Within r²SCAN, diffusion of the interstitial F along the Σ11 (113)[1-10] symmetric tilt grain boundary in fluorite CoSi2 (remark: not checked against measurements; some host atoms leave their sites in the lowest form; not relaxed in its magnetic state) is found to have an energy change on moving the defect from bulk CoSi2 to the boundary (negative if energetically favourable) of -1.76 eV.